Calculated properties

rVV10 run on Pb2TeCl2 (C2/m, monoclinic) finished: mean atomic volume = 32.5 Å^3/atom
HSE06 run on AgCd2GaO4 (Pmn21, orthorhombic) finished: mean atomic volume = 15.1 Å^3/atom
PBEsol run on LaMnFeGe2 (I-4m2, tetragonal) finished: mean atomic volume = 17.2 Å^3/atom
LDA run on L12 Pt3Cd, +1.6% biaxial strain in the (001) plane finished: mean atomic volume = 15.7 Å^3/atom
HSE06 run on Ti3Cu4Ge2 (P-62m) finished: mean atomic volume = 14.1 Å^3/atom
PET-OMAD-S (machine-learned potential) run on Ir3PtCu4 (P4/mmm, tetragonal) finished: mean atomic volume = 12.9 Å^3/atom
HSE06 run on Ti4WCu3 (P4/mmm, tetragonal) (remark: doubtful) finished: mean atomic volume = 15.1 Å^3/atom
PBEsol run on Ti2CoAl2 (I4mm) finished: mean atomic volume = 14.3 Å^3/atom